First-principles data

At the r2SCAN+rVV10 level, a cobalt adatom on aluminum (111) (remark: this method missed its lab check on barriers; functionals disagree on its spin) shows a hopping barrier along the easiest diffusion direction of 0.118 eV. At the r2SCAN+rVV10 level, an isolated Cr atom adsorbed on the bare Ta termination of θ-TaN(0001) (remark: this method missed its lab check on barriers; the program warned about an electronic state; the slab's magnetism may be an artefact) shows a hopping barrier along the easiest diffusion direction of 0.097 eV. According to rev-vdW-DF2, a single Ir adatom on TiN(111), with a full layer of O in the places of the next N (remark: the same calculation in r2SCAN+rVV10 missed its lab check on barriers; the adatom is metastable, as it's lower once it enters or rearranges the surface; it may sink or react before it hops; an idealized termination) has a hopping barrier along the easiest diffusion direction of 0.755 eV. According to RPBE, a single Co adatom on Mo(110) with W in a quarter of its top layer (remark: not checked against measurements; functionals disagree on its spin; the added element's arrangement is assumed) has a hopping barrier along the easiest diffusion direction of 0.558 eV. At the r2SCAN+rVV10 level, a single Si adatom on Ni(111) (remark: this method missed its lab check on barriers) shows a hopping barrier along the easiest diffusion direction of 0.116 eV. According to r2SCAN+rVV10, a single Sb adatom on Ru(0001) (remark: this method missed its lab check on barriers) has a hopping barrier along the easiest diffusion direction of 0.177 eV. At the rev-vdW-DF2 level, a single Cu adatom on Si(100)-(2×1), with one Cl on each dimer atom (remark: the same calculation in r2SCAN+rVV10 missed its lab check on barriers; the adatom is metastable, as it's lower once it enters or rearranges the surface) shows a hopping barrier along the easiest diffusion direction of 0.184 eV. According to RPBE, an adsorbed W monomer on clean W2N(001) in the tetragonal β-Mo2N-type phase (remark: the same calculation in r2SCAN+rVV10 missed its lab check on barriers; the adatom is metastable, as it's lower once it enters or rearranges the surface; it may sink or react before it hops; the surface is metastable, as it has a lower form) has a hopping barrier along the easiest diffusion direction of 1.312 eV. According to r2SCAN+rVV10, a molybdenum adatom on iridium (111) (remark: this method missed its lab check on barriers) has a hopping barrier along the easiest diffusion direction of 0.575 eV. According to r2SCAN+rVV10, one tin atom adsorbed on a graphene sheet (remark: this method missed its lab check on barriers) has a hopping barrier along the easiest diffusion direction of 0.014 eV. At the r2SCAN+rVV10 level, a single W adatom on a 1-ML pseudomorphic Nb overlayer on Ta(110) (remark: not checked against measurements; the added element's arrangement is assumed) shows a hopping barrier along the easiest diffusion direction of 0.570 eV. According to r2SCAN+rVV10, a single Ru adatom on W(110) under 3% of biaxial tension (remark: not checked against measurements) has a hopping barrier along the easiest diffusion direction of 0.857 eV. At the RPBE level, a phosphorus adatom on cobalt (0001) (remark: the same calculation in r2SCAN+rVV10 missed its lab check on barriers) shows a hopping barrier along the easiest diffusion direction of 0.136 eV. At the RPBE level, a single Mo adatom on Cu(110) under 1.5% of biaxial tension (remark: not checked against measurements; the adatom is metastable, as it's lower once it enters or rearranges the surface) shows a hopping barrier along the easiest diffusion direction of 0.153 eV, a second-lowest directional hopping barrier for surface diffusion of 1.230 eV and an Ea (exchange mechanism, adatom with surface atom) of 0.177 eV. According to RPBE, a single platinum adatom on the bare NiSi(010) surface indexed in the Pnma setting with b as the smallest lattice parameter (remark: the same calculation in r2SCAN+rVV10 missed its lab check on barriers; probably depends on the cell's size; the thin slab distorts; the surface is metastable, as it has a lower form) has a hopping barrier along the easiest diffusion direction of 0.544 eV and a second-lowest directional hopping barrier for surface diffusion of 2.018 eV. According to RPBE, a single H adatom on Ag(111) (remark: the same calculation in r2SCAN+rVV10 missed its lab check on barriers) has a hopping barrier along the easiest diffusion direction of 0.098 eV. At the r2SCAN+rVV10 level, a single Pt adatom on bare β-Si3N4(0001) (remark: this method missed its lab check on barriers; the surface is metastable, as it has a lower form) shows a hopping barrier along the easiest diffusion direction of 2.290 eV. According to RPBE, isolated Ru_ad on Rh(111) with a 1/4 ML Cl adlayer (remark: not checked against measurements; the adatom is metastable, as it's lower once it enters or rearranges the surface; it may sink or react before it hops; functionals disagree on its spin; the added element's arrangement is assumed) has a hopping barrier along the easiest diffusion direction of 0.542 eV.